Computed values

Calculations on the reaction Ni(iPr-amd)2* → Ni(CH3CH(CH3)NC(CH3)NC(CH3)CH3)(iPr-amd)* + H* on Al/Ni-terminated NiAl(110) precovered with 12.2 Al per nm² (1.64 nm² cell, iPr-amd: N,N'-diisopropylacetamidinate) with r2SCAN+rVV10//rev-vdW-DF2 (remark: the same calculation in rev-vdW-DF2 missed its lab check on clean surfaces' barriers; the surface itself rearranges) yield a forward barrier E$_a$,fwd, referenced to the adsorbed reactant of 0.89 eV and an apparent activation barrier, referenced to the gas-phase reactant of -2.55 eV.